DFT results

ZnCaSi (space group No. 194), neutral silicon vacancy defect, 54-atom supercell / r²SCAN+D3(BJ) / density of states N(E) averaged over approximately E_F ± 0.4 eV 0.295 states/eV per atom
berndtite (SnS2) (space group No. 164), substitutional bismuth on the tin site, 1 of 9 replaced / optB88-vdW (remark: doubtful: it includes the strain energy of another functional's geometry) / substitutional energy 1.2 eV
In2AsBi (110) (space group No. 122), 6.9-Å-thick slab / sX-LDA / ionization potential (IP) 4.8 eV
RhAsS (001) (space group No. 198), 11.5-Å-thick slab / sX-LDA / electron affinity (EA) 4.9 eV
InBi2ScO6 (space group No. 146) / hybrid DFT (HSE06) / calculated max. energy gap near E_F 4.306 eV / calculated gap between the highest occupied and lowest unoccupied levels 4.306 eV
Y3Au4Si4 (space group Immm), neutral Au-on-Si antisite (3-fold site), 33-atom cell / hybrid DFT (HSE06) / density of states N(E) averaged over approximately E_F ± 0.4 eV 0.326 states/eV per atom
Zn3Pd4Mn (space group No. 47) / hybrid DFT (HSE06) / bulk modulus 139 GPa
Mg14NiSn (space group Amm2) / hybrid DFT (HSE06) / density of states N(E) averaged over approximately E_F ± 0.4 eV 0.331 states/eV per atom
ilmenite-type ZnSiO3 (space group No. 148) / hybrid DFT (HSE06) / calculated max. energy gap near E_F 5.918 eV / calculated gap between the highest occupied and lowest unoccupied levels 5.918 eV
Cu6CaSb4 (space group No. 143), neutral interstitial antimony, 33 atoms per supercell, pure elements as reference / r²SCAN+SOC (remark: doubtful: it includes the strain energy of another functional's geometry) / formation energy E_f 2.4 eV
Bi8O8TeS3 (space group No. 12) / DFT (r2SCAN) / E_form -1.0 eV atom⁻¹
RuOs4CrV6 (space group No. 44) / DFT-PBEsol / longitudinal wave speed c_L in a polycrystal 6.056 km/s / shear sound speed (polycrystalline) 3.190 km/s / Debye temperature Θ_D from the average sound velocity 450.9 K
CuAgCo2 (space group No. 8), neutral cobalt antisite on the copper site, 36 atoms per supercell, pure elements as reference / SevenNet-0 (machine-learned potential) / formation energy E_f 0.3 eV
AlCo2Ti3 (110) (space group No. 123), 8.0-Å-thick slab / DFT (r2SCAN) (remark: doubtful) / calculated energy band gap 0.0 eV
SnAu2 (space group No. 139) / HSEsol / calculated energy band gap 0.0 eV
Sn3Mg4Ge3O16 (space group No. 156), neutral oxygen vacancy defect (next to 3 Ge and 1 Mg), 26-atom supercell / hybrid DFT (HSE06) / calculated max. energy gap near E_F 3.334 eV / calculated gap between the highest occupied and lowest unoccupied levels 3.334 eV